r²SCAN with HSE06 band edges + a hydrogenic model with r²SCAN's band mass gives Hf substituting for Sr in cubic SrTiO3 [Pm-3m] (best-case growth conditions for incorporation, μ_Hf = -2.05 eV and μ_Sr = -2.26 eV with the elemental standard states as zero) (remark: not checked against measurements) a formation energy with Fermi level at valence band top (charge +1) of -1.88 eV and a formation energy with Fermi level at valence band top (charge 0) of 1.45 eV. HSE predicts that interstitial Ru in B-Ta2O5 [C2/c] (with the pure elements as reservoirs) (remark: not converged with the cell's size; a lower state may be missing; an unsure finite-size correction; a hybrid suits this metal reservoir poorly; not checked against measurements) has a formation energy with Fermi level at valence band top (charge +6) of -10.61 eV. r²SCAN with HSE06 band edges predicts that Si substituting for Y in YAG (Y3Al5O12) (best-case growth conditions for incorporation, μ_Si = 0 eV and μ_Y = -3.17 eV with the elemental standard states as zero) (remark: not checked against measurements) has a formation energy with Fermi level at valence band top (charge +1) of -0.29 eV, a formation energy with Fermi level at valence band top (charge 0) of 4.26 eV, a formation energy with Fermi level at valence band top (charge -1) of 9.00 eV and a formation energy with Fermi level in mid gap of 2.83 eV. r²SCAN with HSE06 band edges predicts that an interstitial W atom in rutile (TiO2) (under the most favourable growth conditions for the dopant, Δμ_W = 0 eV relative to the elemental phase) (remark: a lower state may be missing; not checked against measurements) has a formation energy with Fermi level at valence band top (charge +5) of -11.79 eV, a formation energy with Fermi level at valence band top (charge +3) of -6.11 eV, a formation energy with Fermi level at valence band top (charge +1) of -0.66 eV and a formation energy with Fermi level at valence band top (charge 0) of 2.27 eV. r²SCAN with HSE06 band edges predicts that As on N's site in wurtzite InN [P63mc] (with chemical potentials relative to the elements of -0.78 eV for As and -0.2 eV for N) (remark: an unsure finite-size correction; not checked against measurements) has a formation energy with Fermi level at valence band top (charge +2) of 1.74 eV and a formation energy with Fermi level at valence band top (charge 0) of 1.83 eV. r²SCAN with HSE06 band edges predicts that As substituting for Al in α-Al2O3 (best-case growth conditions for incorporation, μ_As = -0.95 eV and μ_Al = -5.99 eV with the elemental standard states as zero) (remark: an unsure finite-size correction; not checked against measurements) has a formation energy with Fermi level at valence band top (charge -3) of 23.73 eV and a formation energy with Fermi level at valence band top (charge -4) of 31.11 eV. r²SCAN+rVV10 with HSE06 band edges + a hydrogenic model with r²SCAN's band mass gives Si substituting for In in zinc-blende InSb [F-43m] (best-case growth conditions for incorporation, μ_Si = 0 eV and μ_In = -0.41 eV with the elemental standard states as zero) (remark: an unsure finite-size correction; not checked against measurements) a formation energy with Fermi level at valence band top (charge 0) of 0.78 eV. r²SCAN with HSE06 band edges predicts that Ru substituting for Al in Al3 N4 Y1 [Cm] (ordered alloy, 2a site coordinated by 4 N at an average distance of 1.95 Å, under the growth conditions most favorable for this defect, Δμ_Ru = 0 eV and Δμ_Al = -2.23 eV relative to the elemental phases) (remark: the host itself is unstable; the chemical potentials are unsure; an unsure finite-size correction; not checked against measurements) has a formation energy with Fermi level at valence band top (charge +3) of -0.47 eV.